Calculated properties

HSE06+D3 run on ZrSn₂S₄Se₂ (C2/m, No. 12), two-dimensional (2D) nanosheet, number of layers: 1 finished: mean NN distance = 2.587 Å, distance between the outermost atomic planes = 3.161 Å, unit cell dimension a = 3.703 Å, length of lattice vector b = 19.36 Å
r2SCAN run on Y₂PtIn (P4/mmm, No. 123), (110) face, 12.5 Å thick layer finished: mean NN distance = 2.992 Å, film thickness (nucleus to nucleus) = 10.04 Å, smallest interatomic separation = 2.798 Å
r2SCAN run on Zr₄CN₃ (P3̄m1, No. 164), (112̄0) face, 6.4 Å thick layer finished: mean NN distance = 2.151 Å, film thickness (nucleus to nucleus) = 4.769 Å, smallest interatomic separation = 2.076 Å
r2SCAN run on YNi2In (R-3m), (11-20) surface, 8.8 Å film finished: mean NN distance = 2.603 Å, film thickness (nucleus to nucleus) = 6.897 Å, smallest interatomic separation = 2.541 Å
HSE06 run on GeO₂ (Pnma, No. 62), (100) face, 9.7 Å thick layer finished: mean NN distance = 1.773 Å, film thickness (nucleus to nucleus) = 6.277 Å, smallest interatomic separation = 1.710 Å
r2SCAN run on In₂Ga₂AsSb₃ (P3m1, No. 156), (112̄0) face, 4.4 Å thick layer finished: mean NN distance = 2.598 Å, film thickness (nucleus to nucleus) = 3.156 Å, smallest interatomic separation = 2.400 Å
r2SCAN run on LaYGe3 (Cmcm), (001) surface, 8.0 Å film finished: mean NN distance = 2.747 Å, film thickness (nucleus to nucleus) = 6.527 Å, smallest interatomic separation = 2.480 Å
PBEsol run on Y₅InTe₄, (001) slab, about 9 Å thick, orientation given in the ordered crystal's axes, with thallium in place of the outermost indium finished: mean NN distance = 2.967 Å, distance between the outermost atomic planes = 6.439 Å, first-neighbor distance from a substitutional site to the film's host atoms = 2.995 Å